Calculated properties

| compound | symmetry | functional | formation energy [eV per atom] | experiment |
|---|---|---|---|---|
| LiF₂ | C2/m | r²SCAN+rVV10 | -2.1 | - |
| KLa₂BiO₆ | P3̄m1 | r²SCAN | -2.4 | - |
| KSnBr3 | P21/m | r²SCAN+rVV10 | -1.3 | - |
| Ca₂InN | Cmcm | r²SCAN | -0.8 | - |
| SrMg2Pd2 | I4/mmm | r²SCAN | -0.6 | - |
| RbBi | Pmma | vdW-DF-cx | -0.3 | - |
| CsKHfO₃ | Cc | r²SCAN | -2.7 | - |
| YScAl₂C₂O₂ | R3̄m | r²SCAN | -1.8 | - |
| PtHgCd₂ | P4/mmm | r²SCAN | -0.2 | - |
| BaIn | Pm-3m | PBE | -0.4 | - |
| NaOH·H₂O | Cc | PBEsol | -1.3 | NaOH(H2O) (Pbca): formation enthalpy -732.7 kJ/mol (298 K) |
| AgTaO3 | P4/mbm | HSE06 | -2.1 | - |
| Li5B4 | P-3m1 | r²SCAN | -0.2 | - |
| LuAgZnS₃ | R3m | r²SCAN | -1.3 | - |
| Ir₄HgP₁₂ | Im3̄ | r²SCAN | -0.6 | - |
| Rb₂VOF₅ | I4mm | r²SCAN | -3.1 | - |